| Compound | Space group | Functional | Remark | Result |
|---|---|---|---|---|
| ordered Cu2Si0.5Ge0.5S3 | P1, #1 | r²SCAN | - | direction-averaged hole mass m_h (harmonic mean) 0.504 m₀; mixing enthalpy with respect to Cc Cu2SiS3 and Cc Cu2GeS3 0.456 meV/atom |
| ordered MgTe0.25S0.75 | Cm, #8 | GGA-PBEsol | doubtful | direction-averaged hole mass m_h (harmonic mean) 0.607 m₀ |